Computed values

According to PET-OMAD-S (machine-learned potential), Ge3Si (space group P3m1) (-2.4% [1-100] uniaxial strain) has a volume of 22 Å^3/atom.
According to r²SCAN, Ni6In2BiSb (space group Pmm2) (-0.5% (100) biaxial strain) has a lattice constant a of 4.217 Å, a b of 5.137 Å, a cell length c of 7.265 Å, a ρ_calc of 9.629 g cm⁻³, an average nearest-neighbor distance ⟨d_NN⟩ of 2.495 Å and a shortest Sb nearest-neighbour distance of 2.378 Å.